Simulation summary

We ran DFT-r2SCAN on PtRhMg4Si2 (No. 187) and found that its density of states at the Fermi energy is 0.16 per eV per atom. We ran DFT-r2SCAN on PtCr3V4 (No. 123) and found that its absolute value of the spin moment μ_S at the V site (SOC included) is 1.25 μB and its total spin magnetic moment with spin-orbit coupling is 0.17 μB per formula unit. We ran DFT-r2SCAN on HfGaS (No. 129) and found that its PDOS(E_F) of gallium 4s orbitals per eV per atom of Ga is 0.027, its PDOS(E_F) of gallium 4p orbitals per eV per atom of Ga is 0.38, its PDOS(E_F) of hafnium 5d orbitals per eV per atom of Hf is 0.56 and its PDOS(E_F) of sulfur 3p orbitals per eV per atom of S is 0.068. When SnInBa (No. 194) is calculated with DFT-r2SCAN, the spectral reflectance R(λ) at 450 nm is 47 %, the spectral reflectance R(λ) at 550 nm is 50 %, the spectral reflectance R(λ) at 633 nm is 54 % and the spectral reflectance R(λ) at 650 nm is 54 %. We ran r²SCAN+U on CoNiMg6O8 (No. 123) and found that its largest local spin moment inside an integration sphere is 2.56 μB. We ran DFT-r2SCAN on Ca2Pd3Ga4Al (P-4m2) and found that its modulus of rigidity is 25.2 GPa, its elastic modulus is 69.0 GPa, its negative ratio of transverse to axial strain is 0.37, its calculated density is 6.20 g/cm^3, its bulk modulus is 85.1 GPa and its universal anisotropy is 0.31. When WMoTeSe3 (P3m1) is calculated with r²SCAN+rVV10, the stiffness coefficient c11 is 180 GPa, the stiffness coefficient c12 is 39.0 GPa, the stiffness coefficient c13 is 11.4 GPa, the stiffness coefficient c33 is 48.0 GPa, the stiffness coefficient c44 is 16.5 GPa and the stiffness coefficient c14 is 0.0 GPa. When Zr2O(PO4)2 (Cmce) is calculated with DFT-r2SCAN, the bulk modulus B is 161 GPa.